Simulation summary

formula, symmetry, functional, ΔHf [eV atom⁻¹], measured
triclinic LaCu15Zn8BeGe7S32, P1, B3LYP, -0.67, -
monoclinic Sr2TbMoO6, C2/m, r2SCAN+U, -3.07, -
triclinic Bi2TiTeO8, P-1, DFT-r2SCAN, -1.78, -
trigonal Cs2Pd9Pt6Te30, P-31m, DFT-r2SCAN, -0.41, -
Ba2MgMoO6, Fm-3m, DFT-r2SCAN, -2.89, -
monoclinic K2(NO2)(NO3), P21/m, DFT-r2SCAN, -1.02, -
CaTb2Al2GeTe8, P21/m, r2SCAN+rVV10, -1.04, -
rhombohedral HfZrCN, R3m, DFT-r2SCAN, -1.54, -
rhombohedral Hf12C8Sb9, R-3m, DFT-r2SCAN, -0.72, -
TiB2, I41/amd, DFT-PBEsol, -1.11, "TiB2 (hexagonal, P6/mmm): formation enthalpy -70 kcal/mol"
Lu2SeS2, Fddd, r2SCAN+rVV10, -2.26, -
orthorhombic CuReO4, Pnma, r2SCAN+U+rVV10, -1.48, -
tetragonal Th3C4Sb, I-42m, r2SCAN+rVV10, -0.41, -
triclinic Y7Te8I5, P1, r2SCAN+rVV10, -1.63, -
tetragonal NaBa4SiS4, I-4, DFT-r2SCAN, -1.85, -
orthorhombic La2Ni2Ga, Immm, DFT-r2SCAN, -0.45, -
cubic YAlO3, Ia-3, DFT-r2SCAN, -3.59, "YAlO3 (perovskite, Pnma): formation enthalpy -1813.4 kJ/mol, or -3.7589 eV/atom (298 K)"
rhombohedral Zr4Co7Sn4, R3m, DFT-r2SCAN, -0.40, -
monoclinic NbSiP, C2/m, DFT-r2SCAN, -0.43, -
tetragonal Ta5W17GeBi, I4mm, DFT-r2SCAN, -0.03, -
tetragonal TiV4Ag, P4/nmm, DFT-r2SCAN, 0.00, -
orthorhombic CuAu3Al2, Pmn21, DFT-r2SCAN, -0.30, -
CsCl-type RuSi, Pm-3m, DFT-r2SCAN, -0.65, "RuSi (phase not stated): formation enthalpy -84.5 kJ/mol, or -0.438 eV/atom (298 K)"
orthorhombic Ti3V5Co8Cu3Si8, Pmm2, DFT-r2SCAN, -0.47, -
tetragonal LuPa3N4, P4/nmm, DFT-PBEsol, -1.78, -
L21 Fe2TaAl, -, DFT-r2SCAN, -0.29, -
orthorhombic Y2Te3, Fddd, r2SCAN+rVV10, -1.69, -
triclinic Ba6Mn5V2O3(PO4)(P2O7)5, P1, r2SCAN+U, -2.78, -
CsScTeSe, P63mc, r2SCAN+rVV10, -1.66, -
rhombohedral CsNaTh5Sb6, R3m, r2SCAN+rVV10, -0.94, -
monoclinic Ti6VMnC8, P2/m, DFT-r2SCAN, -0.78, -
rhombohedral Ni3MoO6, R3, r2SCAN+U, -1.47, -